Computed values

DFT-HSE06 predicts that tetragonal NaKO (P4/nmm, tetragonal) has a theoretical E_g^dir of 3.94 eV.
DFT-HSE06 predicts that cubic ZnPb2TeO6 (Fm-3m, cubic) has a theoretical E_g^dir of 3.22 eV.
DFT-HSE06 gives triclinic TiInSBr5 (P-1, triclinic) a theoretical E_g^dir of 2.69 eV.
r²SCAN+rVV10 gives monoclinic gold monosulfide (AuS) (C2/m, monoclinic) a theoretical E_g^dir of 1.31 eV.
DFT-HSE06 gives orthorhombic Be3K2S4 (Ibam, orthorhombic) a theoretical E_g^dir of 4.51 eV.
DFT-HSE06 predicts that tetragonal Mo2AcKO8 (I-4, tetragonal) has a theoretical E_g^dir of 5.23 eV.
DFT-HSE06 predicts that rhombohedral RhLi3F6 (R3, rhombohedral) has a theoretical E_g^dir of 4.70 eV.
DFT-HSE06 predicts that tetragonal ZrPbLi2F8 (I-4, tetragonal) has a theoretical E_g^dir of 6.80 eV.
DFT-HSE06 predicts that cubic Al3GaSb4 (P-43m, cubic) has a theoretical E_g^dir of 1.34 eV.
DFT-HSE06 gives Tl2BrF (R-3m) a theoretical E_g^dir of 2.61 eV.
DFT-HSE06 gives trigonal BiLiO2 (P-3m1, trigonal) a theoretical E_g^dir of 3.15 eV.
DFT-HSE06 gives scheelite-type HfSiO4 (I41/a) a theoretical E_g^dir of 6.91 eV.